Calculated properties

compound	symmetry	system	functional	remark	result
gas-phase ion-pair dissociation e⁻ + Hf(O)H2 → HfH2⁺ + O⁻ + e⁻	-	-	B2GP-PLYP-D3(BJ)//ωB97X-D3(BJ)	not checked against measurements	thermochemical threshold energy at 0 K 13.63 eV
a-InZnO (In:Zn = 2:1)	-	O atom (neighbours In at 2.14 Å (which has 6 O), In at 2.15 Å (4 O), In at 2.22 Å (6 O); 2.65 Å from the defect) at interstitial H (charge -1; as H on metal; nearest metals Zn at 1.7 Å, In at 1.8 Å, Zn at 3.0 Å, In at 3.2 Å and In at 3.3 Å)	HSE06 ΔSCF on r2SCAN geometries	not checked against measurements; a learned potential made the glass; usually not the lowest form at this charge; without the cell's charged background, about 0.2 eV higher per unit of positive charge	core-level O 1s binding-energy shift (relative to its element's mean in the defect-free film) 0.03 eV
gas-phase reaction SiCpCl3 → SiCpCl2 + Cl	-	-	PBE0-D3(BJ)	-	bond dissociation enthalpy at 298 K 452.1 kJ/mol; reaction entropy at 298 K and 1 bar 145 J/(mol K)
Ba3Pt4Al4	Cmcm, orthorhombic	after r2SCAN structural relaxation, unit cell with b < a < c	PBEsol + Boltzmann transport with a constant relaxation time	the same calculation in r2SCAN missed its lab check on Hall coefficients for a constant mean free path	ordinary weak-field Hall coefficient at 295 K (negative if electron-like) (field along a) -8.47 ×10⁻¹⁰ m³/C; ordinary weak-field Hall coefficient at 295 K (negative if electron-like) (field along b) -11.1 ×10⁻¹⁰ m³/C; ordinary weak-field Hall coefficient at 295 K (negative if electron-like) (field along c) 3.77 ×10⁻¹⁰ m³/C; ordinary weak-field Hall coefficient at 295 K (negative if electron-like) (averaged over directions) -5.28 ×10⁻¹⁰ m³/C
isolated neutral Rb–Ta diatomic system	-	lowest potential curve found, separated-atom asymptote set to zero	scalar-relativistic CCSD(T)	not checked against measurements; lacks spin-orbit coupling, which matters here	interaction energy (1.1 Å apart) 146.4 eV; interaction energy (1.2 Å apart) 97.01 eV; interaction energy (1.3 Å apart) 65.39 eV; interaction energy (1.4 Å apart) 44.07 eV; interaction energy (1.5 Å apart) 29.88 eV; interaction energy (1.6 Å apart) 20.30 eV
monoclinic HfO2	P21/c	P on O's site, on the O site with 3 Hf neighbours at a mean 2.08 Å, net spin 0 μB at charge +3 and 1 μB at charge +2, in a metastable form at charge +3	r2SCAN	it has rearranged away from the named sites; one charge is never the lowest (negative U); the host also self-traps holes; such energies were too low in their lab check	vertical emission energy if radiative (hole capture at charge +2) 0.33 eV; vertical photoionization energy (hole release from charge +3) 3.65 eV
COOH* dissociation to CO* and OH* on the silicon-terminated (021) surface of C49-phase TiSi2 (a < c < b setting)	-	-	rev-vdW-DF2	this method missed its lab check	activation barrier from the adsorbed reactant 0.86 eV
the reaction C2H5* → CH3* + CH2* on Co(0001)	-	-	rev-vdW-DF2	not checked against measurements	reaction energy (each species adsorbed separately) 0.04 eV
amorphous Al2O3 with 7.2 OH per nm²	-	MoO2Cl2 adsorbed on a full inhibitor layer of bis(dimethylamino)dimethylsilane (bound by SiMe2(NMe2)2 + H* → SiC4H12N* + C2H7N; 1.8 per nm²), 1.11 nm² cell	transition-state theory on rev-vdW-DF2//r2SCAN+rVV10	not checked against measurements; one patch of a glass that a learned potential made; the slab has a lower form; with estimated vibrations	Arrhenius activation energy of molecular desorption (400 °C) 1.19 eV; log10 of the rate constant of molecular desorption in s⁻¹ (250 °C) 6.3; log10 of the rate constant of molecular desorption in s⁻¹ (400 °C) 8.9; log10 of the rate constant of molecular desorption in s⁻¹ (550 °C) 10.5
5-layer stack of MoS2 in AbA CaC AcA CaC AcA stacking	-	stacking order: bottom → top, anions: uppercase	r2SCAN+rVV10	not checked against measurements	mean electrostatic potential at layer 2's atoms minus layer 1's (from the bottom) 62.2 mV; electron transfer upward from layer 1 to layer 2 -1.80 ×10¹² cm⁻²; mean electrostatic potential at layer 3's atoms minus layer 2's (from the bottom) 0.0 mV; electron transfer upward from layer 2 to layer 3 0.03 ×10¹² cm⁻²; mean electrostatic potential at layer 4's atoms minus layer 3's (from the bottom) -0.2 mV; electron transfer upward from layer 3 to layer 4 0.00 ×10¹² cm⁻²
bixbyite diindium trioxide	-	interstitial O (O_i), charge +1, spin 1/2, about C1 symmetry, nucleus: In with 6 O at 2.08 to 2.26 Å, 2.18 Å from the atom with the most spin	PBEsol on HSE06 geometries	the isotropic part lacks core polarization	isotropic ¹¹⁵In hyperfine coupling a -43.9 MHz; axial ¹¹⁵In hyperfine coupling b (A∥ = a + 2b) -1.14 MHz
NiF2 (110) surface	-	reaction Ni* + F* + Al(CH3)3(g) → Ni(CH3)* + AlF(CH3)2(g) at a top Ni atom (originally bonded to 5 F), surface unit cell of 1.20 nm²	ωB97M-V//r2SCAN+rVV10	not checked against measurements	reaction energy of the ligand's uptake 0.22 eV
Sb_5 on bare β-Mo2N-type tetragonal W2N(001)	-	unreacted adsorbed state	RPBE	the same calculation in r2SCAN+rVV10 missed its lab check; the surface is metastable, as it has a lower form	energy of the heaped or upright form less the flat-lying form 3.57 eV
hcp Ti(0001) / L12 Al3Sc(111) junction	-	layers bottom-up, 4:1 surface cells, max. strain 0.8%, close-packed directions parallel	PBEsol	the same calculation in r2SCAN missed its lab check; an idealized interface	work of adhesion (between the lower Ti and the upper Al3Sc) 3.57 J/m²
amorphous In-Ga-Zn oxide (In:Ga:Zn = 3:1:2)	-	metal with a share of the trapped electrons at an O vacancy holding one H (charge -1; with two electrons trapped on metals)	LAK ΔSCF on r2SCAN geometries	not checked against measurements; a learned potential made the glass; without the cell's charged background, about 0.2 eV higher per unit of positive charge; most sites may ionize in a larger cell; some sites include a lasting rearrangement of the glass; most sites are probably less stable than at charge +1	core-level In 3d binding-energy shift (relative to its element's mean in the defect-free film, mean over 16 sites where that is In) -0.38 eV; core-level In 3d binding-energy shift (relative to its element's mean in the defect-free film, lowest of 16 sites where that is In) -1.27 eV; core-level In 3d binding-energy shift (relative to its element's mean in the defect-free film, highest of 16 sites where that is In) 0.19 eV; core-level In 3d binding-energy shift (relative to its element's mean in the defect-free film, mean over the 6 sites where it's bonded to 3 O) -0.48 eV; core-level In 3d binding-energy shift (relative to its element's mean in the defect-free film, mean over the 4 sites where it's bonded to 4 O) -0.22 eV; core-level In 3d binding-energy shift (relative to its element's mean in the defect-free film, mean over the 4 sites where it's bonded to 5 O) -0.39 eV
subsurface interstitial H under the Ir(100) surface	-	1.7 H atoms/nm², most stable site 2.15 to 4.3 Å deep	rev-vdW-DF2	the real surface reconstructs, unlike this one	vibrational frequency of H in the fixed host (lowest of three modes) 363 cm⁻¹; vibrational frequency of H in the fixed host (middle of three modes) 399 cm⁻¹; vibrational frequency of H in the fixed host (highest of three modes) 433 cm⁻¹
α-cristobalite SiO2(101) slab with single (Q3) silanols at a coverage of 4.9 nm⁻²	-	O atom (in H3O3Si; bonded to H and O; accepting an H bond from O, donating an H bond to O) of the adsorbed product of the step O-SiH3* + O3 → O-SiH2(OOOH)* (earlier: SiH3(NiPr2) binds at O-H and loses NiPr2 as HNiPr2), surface concentration Γ = 0.61 nm⁻²	HSE06 ΔSCF on r2SCAN+rVV10 geometries	not checked against measurements; the product may have lower forms; less sure, as electrons probably drifted into a level that the hole pulls down	core-level O 1s binding-energy shift (relative to O bonded to O in gaseous O3) -2.00 eV
Al(EtCp)(CH3)2 adsorbed on Al-terminated RuAl(100)	-	-	r2SCAN+rVV10//rev-vdW-DF2	the same calculation in rev-vdW-DF2 missed its lab check on binding energies	harmonic free energy of adsorption at 10 Pa (200 °C) -0.24 eV; harmonic free energy of adsorption at 10 Pa (300 °C) 0.09 eV; harmonic free energy of adsorption at 10 Pa (400 °C) 0.40 eV
α-As2Te3	C2/m	interstitial Li	r2SCAN+rVV10	-	distance from the Li atom to its nearest neighbour, As (charge +1) 2.65 Å
ZrO2:Y (Pca2₁, 6.25% cation-site substitution, 1.56% of O sites vacant for charge balance)	-	(111) thin film under +2% epitaxial strain, equal biaxial, one Zr30Y2O63 SQS supercell, single-domain, Cartesian 1 along the longest lattice vector of the polar cell, 3 along +P with fluorite as the zero of polarization	LDA	not checked against measurements	piezoelectric constant d33,f of a clamped film (along its normal) 1.78 pm/V
Si (elemental silicon)	Fd-3m, cubic	knocked-on silicon atom, [0.83 -0.98 -1] recoil in a 144-atom cell at 0 K, 4-fold Si coordination, launched 5° from the vector to a bonded neighbour, initial line of flight passing 0.2 Å from the Si atom 2.4 Å ahead	r2SCAN molecular dynamics	not checked against measurements; may be too low, as the damage wasn't relaxed; from the kinematics of one head-on collision with a free atom	minimum H ion energy to give the threshold recoil (for any lasting damage) 102 eV; minimum He ion energy to give the threshold recoil (for any lasting damage) 31.4 eV; minimum B ion energy to give the threshold recoil (for any lasting damage) 17.1 eV; minimum F ion energy to give the threshold recoil (for any lasting damage) 14.2 eV; minimum Ar ion energy to give the threshold recoil (for any lasting damage) 14.1 eV; minimum As ion energy to give the threshold recoil (for any lasting damage) 17.3 eV
wurtzite GaN with Ca on 33.3% of the cation sites and Ta on 16.7% of the cation sites	-	stress-free, one quasi-random Ga24Ca16Ta8N48 cell	PBEsol	not checked against measurements	lattice constant a 3.461 Å; lattice constant c 5.329 Å
InAs (F-43m) at a substitutional Sn doping level of 2.8×10²⁰ cm⁻³ (In-site dopant fraction x = 1.56%)	-	periodic doping, neutral charge state, lattice vectors held at pristine r2SCAN+rVV10 values, SOC off	r2SCAN	not checked against measurements; the Fermi level is uncertain; the sampled k-points may miss some valleys	Fermi level above the conduction band edge 1.195 eV
H-terminated Si(001)-(2×1) with a nearby top-layer Ge atom (one atom, nearest equivalent site not bonded to the reaction site)	-	reaction H* + H* → H2(g) (recombinative desorption) at the two atoms of one dimer (Si-H and Si-H), surface cell area 2.36 nm²	HSE06-D3(BJ)//r2SCAN+rVV10	not checked against measurements	reaction energy (to the separated products) 2.20 eV; reaction energy (to the adsorbed products, before desorption) 2.12 eV; desorption energy of the gaseous product 0.08 eV
gas-phase dissociative electron attachment e⁻ + AcOnBu → CH3CH2CH2CHOC(O)CH3⁻ + H	-	parent molecule: butyl acetate	ωB97M-V//ωB97X-D3(BJ)	not checked against measurements	thermochemical threshold energy at 0 K 3.57 eV
amorphous In-Ga-Zn oxide (In:Ga:Zn = 3:1:1)	-	In atom (bonded to 6 O at 2.09 to 2.31 Å), defect-free, quenched sample 4	HSE06 on r2SCAN geometries	such values missed their lab check, which had only other elements; a learned potential made the glass; the sign means little, as η is near 1	quadrupole coupling C_Q of ¹¹⁵In 200 MHz
gas-phase ion-pair formation e⁻ + Si(nPr)Cl2 → SiCl2⁻ + nPr⁺ (rearranged) + e⁻	-	-	B2GP-PLYP-D3(BJ)//ωB97X-D3(BJ)	not checked against measurements	thermochemical threshold energy at 0 K 7.96 eV
gas-phase reaction WO2F2 → WO2F + F	-	-	CCSD(T)//PBE0-D3(BJ)	-	bond dissociation enthalpy at 298 K 578.6 kJ/mol
COOH adsorbed on Mo(110)	-	-	rev-vdW-DF2	-	net Bader charge on the adsorbate -1.01 e; work function change on adsorption (one adsorbate per 1.12 nm²) -0.10 eV; highest harmonic wavenumber of the adsorbate 3571 cm-1
amorphous mixed oxide of indium, gallium and zinc in the atomic proportions 2:1:1	-	Zn atom (bonded to 4 O; 2.53 Å from the defect) at interstitial H (charge -1; as H on metal; nearest metals Ga at 1.8 Å, In at 2.0 Å, Zn at 2.5 Å, In at 3.1 Å and Ga at 3.2 Å)	HSE06 on r2SCAN geometries	such values missed their lab check; a learned potential made the glass; usually not the lowest form at this charge	quadrupole coupling C_Q of ⁶⁷Zn 34.2 MHz
O site occupied by N in a stack of amorphous SiO2 between two Mo(110) contacts with an extra 1.8 O per nm²	-	in a-SiO2, 4.7 Å from the outermost atomic plane of the electrode at interface 1, coordinated by 2 Si, 8.9×10¹³ cm⁻²	r2SCAN	one site in one model	charge state at the electrode's Fermi level -1 e; number of Bader electrons that the electrode gains from the defect -0.37; Bader charge of the N atom -2.33 e; length of the N atom's shortest bond, to Si 1.6 Å
amorphous In-Ga-Zn oxide (In:Ga:Zn = 3:2:1)	-	In atom (neighbours O at 2.14, 2.15, 2.22 and 2.27 Å; H at 1.77 Å; nearest metal Ga at 2.98 Å; 1.77 Å from the defect) at an O vacancy holding one H (charge +1; as H on metal; the missing O was bonded to 2 In and 1 Zn; nearest metals In at 1.9 Å, Zn at 2.3 Å, In at 2.6 Å, Ga at 2.9 Å and Ga at 3.3 Å)	r2SCAN	such values missed their lab check, which had only other elements; a learned potential made the glass; includes a lasting rearrangement of the glass	quadrupole coupling C_Q of ¹¹⁵In -282 MHz; field-gradient asymmetry η 0.27